Calculated properties

[r2SCAN meta-GGA] TcLi8 [R-3], no spin: volume = 17.0 Å³/atom
[r2SCAN meta-GGA] SrHgTl2 [P4/mmm]: width of the spectral range with hyperbolic behavior = 0.00 eV, C* value in CIELAB colour space = 7, CIE 1976 lightness (L*) = 94, color coordinate a* = -3, b* = 6, lowest principal plasma energy = 6.43 eV
[r2SCAN+rVV10] α-bismuth(I) bromide: effective hole mass m_h* along the direction of largest mass = 2.59 m0, separation ΔE between the top valence band and the next lower band at the hole band edge = 0.10 eV, smallest splitting between the lowest and next conduction bands near the conduction band minimum = 0.01 eV, closest approach in energy of the top valence band to the next lower band around the VBM = 0.03 eV, max(⟨m_e*⟩, ⟨m_h*⟩) = 0.62 m0
[r2SCAN meta-GGA] IrNaB [P4/nmm]: ρ_calc = 5.99 g cm⁻³, energy relative to the most stable decomposition products = 79 meV per atom, crystal binding energy relative to isolated atoms = 5.05 eV per atom, density of states at the Fermi energy = 0.31 per eV per atom
[HSE06 hybrid DFT] PbLi2O2 [Fdd2]: theoretical E_g = 3.14 eV
[r2SCAN+rVV10] Ba3K3AsP2 [Imm2]: magnetic moment = 0.00 μ_B/atom
[HSE06 hybrid DFT] RbCuF6 [R-3]: theoretical E_g = 2.86 eV
[r2SCAN+rVV10] BiRb2SbTe4 [P2/m]: frequency of the softest optical mode at the Brillouin-zone center = 36 cm^-1, top of the phonon spectrum at Γ with the LO–TO correction applied = 155 cm^-1
[HSE06 hybrid DFT] PbLi2CsCl5 [P4/mmm]: theoretical E_g = 4.40 eV
[HSE06 hybrid DFT] AuAgRb2Br6 [C2/m]: theoretical minimum vertical gap between the valence and conduction bands = 0.92 eV
[r2SCAN meta-GGA] tungsten sulfide tetrabromide [I4]: electronic contribution to the dielectric constant from r2SCAN = 4.49
[r2SCAN meta-GGA] RhTcSi2 [Fm-3m]: ρ_calc = 8.44 g cm⁻³, energy relative to the most stable decomposition products = 73 meV per atom, crystal binding energy relative to isolated atoms = 5.87 eV per atom, density of states at the Fermi energy = 0.13 per eV per atom
[PET-OMAD, anharmonic (SCPH), static frequency at 300 K (on a structure that the potential relaxed and DFT didn't)] Cd4NaP3 [R-3m], temperature: 300: static frequency of the lowest Γ-point optical phonon at 300 K from SCPH with a machine-learned potential = 40 cm^-1
[r2SCAN meta-GGA] ordered Rb0.5Na0.5GeI3 [R3]: volume = 42.7 Å³/atom
[r2SCAN meta-GGA] TaTlS2 [P-6m2]: width of the transparency window above the lowest plasmon = 0.00 eV, width of the spectral range with hyperbolic behavior = 0.19 eV, C* value in CIELAB colour space = 8, CIE 1976 lightness (L*) = 61, color coordinate a* = 8, b* = -1
[r2SCAN+rVV10] PbLi2Se2 [P-3m1]: ρ_calc = 5.58 g cm⁻³, energy relative to the most stable decomposition products = 28 meV per atom, crystal binding energy relative to isolated atoms = 3.44 eV per atom
[r2SCAN meta-GGA] ScTi2O3 [P-62m]: volume = 10.8 Å³/atom
[r2SCAN, from the optical spectrum] CaCuZn4 [P-6m2]: Drude plasma frequency = 6.39 eV
[r2SCAN+rVV10] CuRh3Sb2 [P-3m1]: magnetic moment = 0.00 μ_B/atom
[r2SCAN meta-GGA] Ni3Si7P10 [Pmm2]: magnetic moment = 0.00 μ_B/atom
[r2SCAN meta-GGA] C15 LaRu2 [Fd-3m]: electron velocity at the Fermi level = 3.52 10⁵ m/s
[r2SCAN meta-GGA] Li2Si6O13 [C2]: optical dielectric constant = 2.23
[r2SCAN meta-GGA] lithium zinc arsenide [P63mc]: electronic contribution to the dielectric constant from r2SCAN = 11.61
[r2SCAN meta-GGA] CaPd5 [P6/mmm]: intrinsic resistivity at 300 K = 20.4 μΩ cm
[anisotropic Eliashberg theory in PBEsol] Cd2Lu [P6/mmm]: T_c obtained by solving the anisotropic Eliashberg equations = 0.3 K
[PBEsol, harmonic] Li2CuSi2 [I41/amd]: minimum PBEsol ω_opt at Γ (< 0 if imaginary) = 131 cm^-1, highest Γ-point phonon frequency without LO-TO splitting (PBEsol) = 487 cm^-1, lowest cell-doubling zone-boundary phonon frequency from PBEsol (imaginary frequencies given as negative) = 81 cm^-1, most negative phonon frequency (PBEsol, 0 if no imaginary modes) = 0 cm^-1, maximum lattice vibrational frequency at the PBEsol level = 490 cm^-1, average phonon frequency (PBEsol) = 289 cm^-1
[r2SCAN meta-GGA] InNbTi2 [Fm-3m]: volume = 18.1 Å³/atom
[DFT (PBE)] InTlPt3Se2 [R-3m]: formation energy from the elements = -0.29 eV per atom
[r2SCAN, of the electrons alone, at long wavelengths] IrGa3TeS2 [Cm]: Δn = 0.269, real part of the refractive index = 3.450
[r2SCAN meta-GGA] TlAg [Pm-3m]: magnetic moment = 0.00 μ_B/atom
[r2SCAN meta-GGA] Cu2NiBa9Si15 [P-62m]: formation energy from the elements = -0.50 eV per atom
[r2SCAN+rVV10] AgBiBr4 [Imma]: effective hole mass m_h* along the direction of largest mass = 31.3 m0, separation ΔE between the top valence band and the next lower band at the hole band edge = 0.00 eV, smallest splitting between the lowest and next conduction bands near the conduction band minimum = 0.79 eV, closest approach in energy of the top valence band to the next lower band around the VBM = 0.00 eV, heaviest directional mass among electrons and holes = 31.3 m0, larger of the electron and hole density-of-states effective masses = 6.33 m0